According to PBEsol + Landauer transport, interstitial C at the Σ3 (111)[1-10] symmetric tilt grain boundary in CsCl-type RuAl (3.24 solute atoms per nm²) (remark: the same calculation in r2SCAN missed its lab check on pure metals' clean boundaries; the solute hardly binds there; the solute's site lies off the boundary plane; the functionals differ widely on the added resistance; may not be converged) has a solute-induced increase in specific grain boundary resistance of -0.030 fΩ m², a RA product of 1.47 fΩ m², an electron reflection coefficient R (mean) of 67.1 % and a Landauer conductance per unit area of 0.4565 ×10¹⁵ S/m².
At the LAK + Landauer transport level, N_i at the fcc Cu asymmetric Σ75 (3 -4 0)/(2 -11 10) GB (52.2° misorientation) (site ranked 82 of 90 from the most stable by a learned potential, 1.04 solute atoms per nm²) (remark: the same calculation in r2SCAN missed its lab check on pure metals' clean boundaries) shows a solute-induced increase in specific grain boundary resistance of 0.139 fΩ m², a RA product of 0.341 fΩ m², an electron reflection coefficient R (mean) of 28.5 % and a Landauer conductance per unit area of 0.8344 ×10¹⁵ S/m².
According to r2SCAN + Landauer transport, the Cu-decorated (10-13)[1-210] symmetric tilt grain boundary in hcp Ru (substituting for Ru, 4.5 solute atoms per nm²) (remark: this method missed its lab check on pure metals' clean boundaries; may not be converged) has a solute-induced increase in specific grain boundary resistance of 0.173 fΩ m², a RA product of 0.492 fΩ m², an electron reflection coefficient R (mean) of 46.4 % and a Landauer conductance per unit area of 0.9437 ×10¹⁵ S/m².
At the LAK + Landauer transport level, C interstitial at the asymmetric Σ75 (3 -4 0)/(2 -11 10) grain boundary in bcc Mo (52.2°) (site ranked 11 of 140 from the most stable by a learned potential, 0.67 solute atoms per nm²) (remark: the same calculation in r2SCAN missed its lab check on pure metals' clean boundaries) shows a solute-induced increase in specific grain boundary resistance of 0.044 fΩ m², a RA product of 1.04 fΩ m², a mean reflection coefficient for electrons arriving from the (3 -4 0) grain of 54.6 %, a mean reflection coefficient for electrons arriving from the (2 -11 10) grain of 53.9 % and a Landauer conductance per unit area of 0.5201 ×10¹⁵ S/m².
At the LAK + Landauer transport level, Ru substituting for Cu at the (101)[010] symmetric tilt grain boundary in θ-CuAl2 (4.34 solute atoms per nm²) (remark: the same calculation in r2SCAN missed its lab check on pure metals' clean boundaries; a lower structure of the clean boundary exists; may not be converged) shows a solute-induced increase in specific grain boundary resistance of 0.826 fΩ m², a RA product of 1.50 fΩ m², an electron reflection coefficient R (mean) of 59.0 % and a Landauer conductance per unit area of 0.3927 ×10¹⁵ S/m².
At the PBEsol + Landauer transport level, phosphorus on the Ni sublattice at the Σ3 (112)[1-10] symmetric tilt grain boundary in NiAl with the CsCl structure (4.98 solute atoms per nm²) (remark: the same calculation in r2SCAN missed its lab check on pure metals' clean boundaries; the solute changed the boundary's structure; may not be converged) shows a solute-induced increase in specific grain boundary resistance of 0.925 fΩ m², a RA product of 1.21 fΩ m², an electron reflection coefficient R (mean) of 55.9 % and a Landauer conductance per unit area of 0.4633 ×10¹⁵ S/m².
According to LAK + Landauer transport, H at the asymmetric 61.9° grain boundary (1 -5 5)/(-7 -1 1) (Σ17) in fluorite CoSi2 (lowest arrangement found, 3.96 solute atoms per nm²) (remark: the same calculation in r2SCAN missed its lab check on pure metals' clean boundaries; may depend on the cell's size; may not be converged) has a solute-induced increase in specific grain boundary resistance of -0.26 fΩ m², a RA product of 2.83 fΩ m², a mean reflection coefficient for electrons arriving from the (1 -5 5) grain of 69.3 %, a mean reflection coefficient for electrons arriving from the (-7 -1 1) grain of 68.8 % and a Landauer conductance per unit area of 0.2444 ×10¹⁵ S/m².
According to PBEsol + Landauer transport, C at the Σ7(321)[-111] symmetric tilt GB in fcc Rh (interstitial, 1.23 solute atoms per nm²) (remark: the same calculation in r2SCAN missed its lab check on pure metals' clean boundaries; may not be converged) has a solute-induced increase in specific grain boundary resistance of -0.009 fΩ m², a RA product of 0.498 fΩ m², an electron reflection coefficient R (mean) of 53.3 % and a Landauer conductance per unit area of 1.071 ×10¹⁵ S/m².